Calculated properties

Crystal	System	Theory	Remark	d_min(Ta–N) [Å]	d_max(Ta–N) [Å]	Substrate–adsorbate bond distance d(Ta–N) [Å]
bare cubic TaN(100), distorted	surface Ta atom (bonded to 5 N, and to N of the adsorbate; 0.6 Å below the adsorbate-free surface's top heavy atom) beside intact adsorbed NH3, coverage 0.65 per nm²	r2SCAN+rVV10	the thin slab distorts; the surface is metastable, as it has a lower form	2.21	2.27	2.27